First-principles data

The reaction C=C + HF → C(F)-CH of one molecule with one C=C bond in hydrogenated amorphous carbon (a-C:H) with 36% H (modelled as C96H54) (at one 1.32 Å bond picked as typical, with the attacked C bonded to 3 C, and the double bond's other C to 3 C at angles of 116° and 126° to the bond, in the product) was studied in r²SCAN+rVV10 (remark: the glass is a bond-switching model), where its Bader charge of the attacked C equals 0.47 e, its Bader charge of the double bond's other C equals 0.03 e, its Bader charge of the molecule's F equals -0.66 e and its Bader charge of the transferred H equals 0.04 e.